{"compound": "Al1 Ga2 In2 N5", "space_group": "Cm", "system": "neutral gallium self-interstitial (Ga_i), 30-atom cell, chemical potentials of the pure elements", "method": "LAK", "remark": "doubtful: it includes the strain energy of another functional's geometry", "defect formation energy [eV]": 7.9}